Simulation summary

When LiPbBr3 (space group Pnma) (gap: HSE06, wavelength: 589, thickness: 500) is calculated with an independent-particle absorption spectrum with spin-orbit coupling (PBE, with HSE06's shift), the Abbe number with spin-orbit coupling is 12.6.